Calculated properties

We ran DFT (r2SCAN) on tetragonal Al5Fe4W in #123 (remark: metallic, and in good metals electrons carry most of the heat) and found that its K/μ is 2.08, its longitudinal wave speed c_L is 6.04 km/s, its v_t is 3.27 km/s, its Debye velocity is 3.65 km/s, its Θ_D is 459 K and its theoretical minimum κ_L is 1.2 W/m-K.
We ran r²SCAN+rVV10 on tetragonal As2BaMg2 in #139 and found that its K/μ is 1.86, its longitudinal wave speed c_L is 4.26 km/s, its v_t is 2.38 km/s, its Debye velocity is 2.65 km/s, its Θ_D is 268 K and its theoretical minimum κ_L is 0.58 W/m-K.
We ran DFT (r2SCAN) on TiCr3Al2C2 in P3m1 (remark: metallic, and in good metals electrons carry most of the heat) and found that its K/μ is 1.19, its longitudinal wave speed c_L is 8.13 km/s, its v_t is 5.12 km/s, its Debye velocity is 5.64 km/s, its Θ_D is 736 K and its theoretical minimum κ_L is 2.0 W/m-K.
When MnGa2S4 in C2/c is calculated with DFT (r2SCAN), the K/μ is 1.68, the longitudinal wave speed c_L is 4.75 km/s, the v_t is 2.74 km/s, the Debye velocity is 3.04 km/s, the Θ_D is 328 K and the theoretical minimum κ_L is 0.75 W/m-K.
When hexagonal B2Co3Mg in #181 is calculated with DFT (r2SCAN) (remark: metallic, and in good metals electrons carry most of the heat), the K/μ is 2.26, the longitudinal wave speed c_L is 7.08 km/s, the v_t is 3.74 km/s, the Debye velocity is 4.18 km/s, the Θ_D is 580 K and the theoretical minimum κ_L is 1.8 W/m-K.
When hexagonal AsCa3P2 in #189 is calculated with r²SCAN+rVV10, the K/μ is 1.60, the longitudinal wave speed c_L is 5.94 km/s, the v_t is 3.47 km/s, the Debye velocity is 3.85 km/s, the Θ_D is 394 K and the theoretical minimum κ_L is 0.85 W/m-K.
When AgTi4S8 in R-3m is calculated with DFT (r2SCAN) (remark: metallic, and in good metals electrons carry most of the heat), the K/μ is 2.74, the longitudinal wave speed c_L is 4.41 km/s, the v_t is 2.18 km/s, the Debye velocity is 2.45 km/s, the Θ_D is 266 K and the theoretical minimum κ_L is 0.65 W/m-K.
When orthorhombic PdRhZr4 in #65 is calculated with DFT (r2SCAN) (remark: metallic, and in good metals electrons carry most of the heat), the K/μ is 2.61, the longitudinal wave speed c_L is 5.03 km/s, the v_t is 2.53 km/s, the Debye velocity is 2.84 km/s, the Θ_D is 313 K and the theoretical minimum κ_L is 0.77 W/m-K.
We ran DFT (r2SCAN) on cubic CCr3Ga in #221 (remark: metallic, and in good metals electrons carry most of the heat) and found that its K/μ is 1.14, its longitudinal wave speed c_L is 6.97 km/s, its v_t is 4.43 km/s, its Debye velocity is 4.87 km/s, its Θ_D is 628 K and its theoretical minimum κ_L is 1.6 W/m-K.
When monoclinic Ag2O7Ru2 in #12 is calculated with DFT (r2SCAN), the K/μ is 4.97, the longitudinal wave speed c_L is 4.09 km/s, the v_t is 1.63 km/s, the Debye velocity is 1.85 km/s, the Θ_D is 221 K and the theoretical minimum κ_L is 0.66 W/m-K.
When tetragonal Au2Ca3 in #127 is calculated with DFT (r2SCAN) (remark: metallic, and in good metals electrons carry most of the heat), the K/μ is 2.59, the longitudinal wave speed c_L is 3.31 km/s, the v_t is 1.67 km/s, the Debye velocity is 1.88 km/s, the Θ_D is 186 K and the theoretical minimum κ_L is 0.41 W/m-K.
When hexagonal Cu2GeLa2Sn in #187 is calculated with DFT (r2SCAN) (remark: metallic, and in good metals electrons carry most of the heat), the K/μ is 1.78, the longitudinal wave speed c_L is 4.38 km/s, the v_t is 2.48 km/s, the Debye velocity is 2.76 km/s, the Θ_D is 286 K and the theoretical minimum κ_L is 0.63 W/m-K.
When monoclinic Au6Ba2SnZn in #12 is calculated with DFT (r2SCAN) (remark: metallic, and in good metals electrons carry most of the heat), the K/μ is 3.87, the longitudinal wave speed c_L is 2.78 km/s, the v_t is 1.22 km/s, the Debye velocity is 1.38 km/s, the Θ_D is 138 K and the theoretical minimum κ_L is 0.33 W/m-K.
When Sr5Sn3F in I4/mcm is calculated with DFT (r2SCAN) (remark: metallic, and in good metals electrons carry most of the heat), the K/μ is 1.44, the longitudinal wave speed c_L is 3.81 km/s, the v_t is 2.28 km/s, the Debye velocity is 2.53 km/s, the Θ_D is 235 K and the theoretical minimum κ_L is 0.45 W/m-K.
When Ca2Fe3O8 in P-1 is calculated with r²SCAN+U, the K/μ is 2.59, the longitudinal wave speed c_L is 6.56 km/s, the v_t is 3.31 km/s, the Debye velocity is 3.71 km/s, the Θ_D is 482 K and the theoretical minimum κ_L is 1.4 W/m-K.
We ran DFT (r2SCAN) on monoclinic CuO6TeZn2 in #14 and found that its K/μ is 2.46, its longitudinal wave speed c_L is 5.81 km/s, its v_t is 2.99 km/s, its Debye velocity is 3.34 km/s, its Θ_D is 452 K and its theoretical minimum κ_L is 1.3 W/m-K.
When monoclinic Au3C2O8 in #14 is calculated with DFT (r2SCAN), the K/μ is 2.78, the longitudinal wave speed c_L is 3.38 km/s, the v_t is 1.67 km/s, the Debye velocity is 1.87 km/s, the Θ_D is 233 K and the theoretical minimum κ_L is 0.65 W/m-K.
We ran DFT (r2SCAN) on orthorhombic GaPt2Ti in #59 (remark: metallic, and in good metals electrons carry most of the heat) and found that its K/μ is 6.02, its longitudinal wave speed c_L is 4.25 km/s, its v_t is 1.57 km/s, its Debye velocity is 1.78 km/s, its Θ_D is 215 K and its theoretical minimum κ_L is 0.68 W/m-K.
We ran DFT (r2SCAN) on orthorhombic PtSnSrZn2 in #44 (remark: metallic, and in good metals electrons carry most of the heat) and found that its K/μ is 2.78, its longitudinal wave speed c_L is 3.48 km/s, its v_t is 1.71 km/s, its Debye velocity is 1.93 km/s, its Θ_D is 205 K and its theoretical minimum κ_L is 0.49 W/m-K.
When gamma0-lithium zinc orthosilicate is calculated with DFT (r2SCAN), the K/μ is 2.01, the longitudinal wave speed c_L is 6.92 km/s, the v_t is 3.78 km/s, the Debye velocity is 4.22 km/s, the Θ_D is 575 K and the theoretical minimum κ_L is 1.7 W/m-K.
When tetragonal Cu2Pt5W in #139 is calculated with DFT (r2SCAN) (remark: metallic, and in good metals electrons carry most of the heat), the K/μ is 2.81, the longitudinal wave speed c_L is 4.40 km/s, the v_t is 2.16 km/s, the Debye velocity is 2.43 km/s, the Θ_D is 297 K and the theoretical minimum κ_L is 0.82 W/m-K.
When SrCu2(BO3)2 in I4/mcm is calculated with DFT (r2SCAN), the K/μ is 2.60, the longitudinal wave speed c_L is 5.65 km/s, the v_t is 2.85 km/s, the Debye velocity is 3.19 km/s, the Θ_D is 412 K and the theoretical minimum κ_L is 1.2 W/m-K.
When trigonal Cs2I3K in #164 is calculated with r²SCAN+rVV10, the K/μ is 2.26, the longitudinal wave speed c_L is 2.27 km/s, the v_t is 1.20 km/s, the Debye velocity is 1.34 km/s, the Θ_D is 107 K and the theoretical minimum κ_L is 0.19 W/m-K.
When monoclinic Br3GaLi in #11 is calculated with r²SCAN+rVV10, the K/μ is 1.66, the longitudinal wave speed c_L is 2.87 km/s, the v_t is 1.66 km/s, the Debye velocity is 1.84 km/s, the Θ_D is 184 K and the theoretical minimum κ_L is 0.39 W/m-K.